Calculated properties

Task: estimate the r2SCAN result for monoclinic AuIn in P2_1/m.
Answer: average DOS within approximately ±0.2 eV of the Fermi level 0.296 states/eV per atom

Q: What does HSE06 give for Ni3Ag2In in C2 (at 20 GPa)?
A: The theoretical bandgap energy is 0.00 eV.

Q: What does MACE-MPA-0 (machine-learned potential) give for monoclinic AgBi3O6 in P2/m?
A: The minimum optical phonon frequency ω_min at the Γ point (imaginary modes negative) is 50.20 cm-1.

Q: What does HSE06 give for cubic C6HgN6Ni in Fm-3m (at the lattice parameters of NiZnC6N6)?
A: The theoretical minimum direct energy gap is 4.431 eV.

Task: estimate the HSE06 result for trigonal IrOPb6 in P-31m.
Answer: theoretical bandgap energy 0.00 eV

Task: estimate the HSE12 result for tetragonal GaNi5Ti4 in P4/mmm.
Answer: average DOS within approximately ±0.2 eV of the Fermi level 0.401 states/eV per atom

Q: What does BEEF-vdW give for tetragonal Ag2Bi2O4Se2Zr in I4/mmm (remark: doubtful)?
A: The k at 589 nm is 0.706.

Q: What does r2SCAN give for hexagonal Cu3Mo2Ni3 in P-6m2 ([0001], [11-20] shear strain component = +3.6%)?
A: The average DOS within approximately ±0.2 eV of the Fermi level is 1.245 states/eV per atom, the total energy per atom referenced to zero strain is 3.530 meV per atom and the shear stress component is 2.553 GPa.

Q: What does optB88-vdW give for orthorhombic C6H18AlCl3N2 in Pnma (uniaxial strain ∥ [100]: +2%)?
A: The theoretical bandgap energy is 6.35 eV.

Task: estimate the LDA result for Ba2MnSe4 in Fmmm (remark: not the ground state).
Answer: magnetization M 0.00 μB per atom

Q: What does PBEsol give for trigonal CuNi2 in P-3m1 (+1.5% isotropic strain within the (0001) plane)?
A: The average DOS within approximately ±0.2 eV of the Fermi level is 1.390 states/eV per atom, the Fermi-surface average of v_F is 2.394 10⁵ m/s, the spin polarization near the Fermi level is -69.07 %, the highest spin moment of any atom is 0.448 μ_B, the MAE (positive for easy axis) is -0.070 meV per atom and the E_MCA/V (easy axis positive) is -1.035 MJ/m³.

Task: estimate the PBEsol result for Cu8Sn3 in C2/m.
Answer: ⟨d⟩ from the Cu site to its 12 NNs 2.718 Å

Task: estimate the vdW-DF2 result for monoclinic Ag2MnSb2Se6 in C2 (C2 ordering, 44% unlike pairs).
Answer: theoretical bandgap energy 0.00 eV

Q: What does WC give for orthorhombic FeGe2Nb in Pmmn (AFM ↑↓↑↓)?
A: The highest spin moment of any atom is 1.962 μ_B and the energy difference E − E(ferromagnetic start) is 361.2 meV per Fe atom.

Task: estimate the MACE-MPA-0 (machine-learned potential) result for hexagonal AsFeNi in P-62m (remark: not the ground state).
Answer: E_f -0.13 eV atom⁻¹

Task: estimate the SevenNet-l3i5 (machine-learned potential) result for monoclinic CoCu5Pt4 in C2/m.
Answer: minimum optical phonon frequency ω_min at the Γ point (imaginary modes negative) 57.69 cm-1